DFT results

Calculations on the band of the N-H stretch of hydrogen-bonded NH2 bonded to Hf and Si (one mode per cell) at the reacting site before the step N-HfCl(NH2)2* + NH3 → N-Hf(NH2)3* + HCl (earlier: HfCl4 binds at N-H and loses Cl as HCl, then NH3 replaces the grafted group's Cl with NH2, releasing HCl (twice)) on β-Si₃N₄(0001) covered with NH₂ (6.0 nm⁻²) and NH (6.0 nm⁻²) (A_cell = 1.5 nm²) with DFT (PBEsol) yield an average bond length for the stretching mode of 1.056 Å.
Calculations on the band of the antisymmetric C-H stretch of CH3 bonded to Si (6 modes per cell) at the reacting site after the step O-H* + SiMe3(NMe2) → O-SiMe3* + HNMe2 on α-quartz SiO₂(101̄0) (7.6 vicinal silanols nm⁻²) (A_cell = 1.3 nm²) with HSE06-D3(BJ) (remark: the product may have lower forms) yield an average bond length for the stretching mode of 1.093 Å.
Calculations on the band of the antisymmetric Hf-Cl stretch of Cl bonded to Hf (mixed with the motion of the slab's own bonds; one mode per cell) at the reacting site after the step HfCl3* → HfCl2* + Cl* (earlier: HfCl4 dissociates at its bond to Cl) on bare Si(100), with buckled dimers (p(2×2)) (1.2 nm² cell) with DFT (PBEsol) (remark: the product may have lower forms) yield an average bond length for the stretching mode of 2.289 Å.
With r2SCAN+rVV10, we obtain for the band of the O-H stretch of hydrogen-bonded OH bonded to two Al (2 modes per cell) at the reacting site before the step O-H* + (O)2MoF4* → (O)3MoF3* + HF (earlier: MoF6 binds at O-H and loses F as HF, then the grafted group loses F as HF to another O-H) on hydroxylated α-Al2O3(0001), with 15.3 bridging OH per nm² (1.4 nm² cell) an average bond length for the stretching mode of 0.968 Å, a Cartesian force constant of the bonded pair projected onto the bond axis of 45.8 eV/Å² and a hydrogen-bond length from H to F or O of 1.91 Å.